Crystal	Space group	Method	Result
ZrFe2Zn20	Fd-3m	r2SCAN	Zr magnetic moment -0.21 μB; Fe magnetic moment 1.98 μB
PtPdNi2	Cmmm, No. 65	r2SCAN	Ni magnetic moment 0.97 μB; Pd magnetic moment 0.34 μB; Pt magnetic moment 0.36 μB
Co3OF5	P-1	r2SCAN+U	O magnetic moment 0.36 μB
GaNi3V2	Cmmm, No. 65	r2SCAN	V magnetic moment 1.23 μB
AlGaNi14	P4/mmm, No. 123	r2SCAN	Al magnetic moment -0.04 μB
IrAc2CaO6	P21/c, No. 14	r2SCAN	Ir magnetic moment 0.49 μB
PuTiF6	P-1	r2SCAN+U	Pu magnetic moment 4.40 μB; Ti magnetic moment 0.72 μB
UMnMgO6	P42nm, No. 102	r2SCAN+U	Mn magnetic moment 2.63 μB; U magnetic moment 0.05 μB